Calculated properties

Ru$_{2}$Al$_{3}$ (No. 139), off-center N on Al's site, 4e sublattice of Al by RPBE + defect scattering theory (remark: not checked against measurements) -> direction-averaged residual resistivity per atomic percent in the dilute limit 23.2 μΩ cm per at.%